Simulation summary

crystal  symmetry  system  method  remark  result  experimental value
CaF2-type nickel disilicide  -  -1.2% biaxial strain in the (001) plane  DFT-PBE  -  ρ 4.746 g/cc; average nearest-neighbor distance 2.355 Å; shortest Si nearest-neighbour distance 2.355 Å; maximum first-shell Si–neighbour separation r_max 2.355 Å; out-of-plane strain ε⊥ for the (001) orientation 1.700 %  unstrained NiSi2 (cubic, Fm-3m): density = 4.83 g/cm³ (298 K)
Ag3Br2I  I4/mmm  -  DFT-PBE  doubtful: it includes the strain energy of another functional's geometry  enthalpy of formation -0.33 eV/atom  -